Computed values

Formula, Symmetry, System, Method, Result
Nb2Pd3S8, Pbam, "(100) surface, ending in S over Pd, S, S, Nb and S", r2SCAN, outward relaxation of surface S atoms relative to the slab center 0.01 Å
BaAl2Si2, Cmcm, "(001) surface, ending in half a plane of Ba over Si", r2SCAN, outward relaxation of surface Ba atoms relative to the slab center -0.19 Å
PdYSi, "Pmmn, No. 59", "(001)-oriented surface, outermost layer Pd, subsurface Si and Y", r2SCAN, outward relaxation of surface Pd atoms relative to the slab center -0.18 Å
BiCs3O3, "P2_13, No. 198", "(100)-oriented surface, outermost layer O, subsurface Cs, BiO and Cs2O", r2SCAN+rVV10, outward relaxation of surface O atoms relative to the slab center -0.33 Å
Sc2ZnO4 spinel, -, "(100)-oriented surface, outermost layer a half layer of Zn, subsurface Sc2O4", r2SCAN, outward relaxation of surface Zn atoms relative to the slab center -0.85 Å
β-Ta3Ge, -, "(100)-oriented surface, outermost layer Ta, subsurface Ge and Ta", r2SCAN, outward relaxation of surface Ta atoms relative to the slab center -0.35 Å
Ru2CuO6, "P4_2/mnm, No. 136", "(001)-oriented surface, outermost layer RuO2, subsurface CuO2", r2SCAN, outward relaxation of surface Ru atoms relative to the slab center -0.08 Å
C12H12CdN12, "P-1, No. 2", "(101)-oriented surface, outermost layer a half layer of N, subsurface C, a half layer of N and C", r2SCAN+rVV10, outward relaxation of surface N atoms relative to the slab center -0.14 Å
GaPt5P, "P4/mmm, No. 123", "(100)-oriented surface, outermost layer a half layer of Pt2Ga, subsurface Pt3P", r2SCAN, outward relaxation of surface Pt atoms relative to the slab center -0.17 Å; outward relaxation of surface Ga atoms relative to the slab center 0.16 Å
Sn2Ni2La, "I4/mmm, No. 139", "(001)-oriented surface, outermost layer a half layer of La, subsurface Sn", r2SCAN, outward relaxation of surface La atoms relative to the slab center -0.56 Å
zirconium pentatelluride, "Cmcm, No. 63", "(021)-oriented surface, outermost layer a half layer of Te, subsurface a half layer of Te and Te", r2SCAN+rVV10, outward relaxation of surface Te atoms relative to the slab center -0.28 Å
CoRb2F4, "I4/mmm, No. 139", "(114)-oriented surface, outermost layer RbF, subsurface a half layer of F and Co", r2SCAN+U, outward relaxation of surface Rb atoms relative to the slab center -0.03 Å; outward relaxation of surface F atoms relative to the slab center -0.11 Å
barium magnesium niobate, "P-3m1, No. 164", "(0001)-oriented surface, outermost layer a half layer of Mg, subsurface BaO3", r2SCAN, outward relaxation of surface Mg atoms relative to the slab center -0.53 Å
Sr5Nb4O15, P-3c1, "(10-10) surface, ending in O over Sr2NbO2", r2SCAN, outward relaxation of surface O atoms relative to the slab center 0.47 Å
BiMoO4F, C2/m, "(20-1) surface, ending in O over Bi", r2SCAN, outward relaxation of surface O atoms relative to the slab center -0.10 Å
ZrMnSi2, Immm, "(103) surface, ending in half a plane of ZrSi2 over half a plane of Mn, half a plane of ZrSi2 and 2 Si", r2SCAN, outward relaxation of surface Zr atoms relative to the slab center -0.07 Å; outward relaxation of surface Si atoms relative to the slab center 0.03 Å
GaBa4O, "P2_1/m, No. 11", "(010)-oriented surface, outermost layer Ba, subsurface Ba2GaO", r2SCAN, outward relaxation of surface Ba atoms relative to the slab center -0.23 Å
Co2NbSn, Fm-3m, "(100) surface, ending in half a plane of Co over NbSn", r2SCAN, outward relaxation of surface Co atoms relative to the slab center -0.40 Å
CdI2-type tin diselenide, -, "(0001)-oriented surface, outermost layer Se, subsurface Sn", r2SCAN+rVV10, outward relaxation of surface Se atoms relative to the slab center 0.00 Å
GaCu2Ba, "R-3m, No. 166", "(10-11)-oriented surface, outermost layer a half layer of Ga, subsurface Cu", r2SCAN, outward relaxation of surface Ga atoms relative to the slab center -0.33 Å
BiIn3Te2, I4/mmm, "(110) surface, ending in BiIn3Te2 over BiIn3Te2", r2SCAN+rVV10, outward relaxation of surface In atoms relative to the slab center -0.14 Å; outward relaxation of surface Te atoms relative to the slab center 0.10 Å; outward relaxation of surface Bi atoms relative to the slab center 0.09 Å
B1 thulium antimonide, -, "(111)-oriented surface, outermost layer a half layer of Sb, subsurface Tm", r2SCAN+rVV10, outward relaxation of surface Sb atoms relative to the slab center 0.03 Å
Ga4V2Hf, "I4/mmm, No. 139", "(101)-oriented surface, outermost layer 2 Ga, subsurface V", r2SCAN, outward relaxation of surface Ga atoms relative to the slab center 0.02 Å
Ti5Si4, "Pnma, No. 62", "(100)-oriented surface, outermost layer Si, subsurface Ti3Si2", r2SCAN, outward relaxation of surface Si atoms relative to the slab center 0.03 Å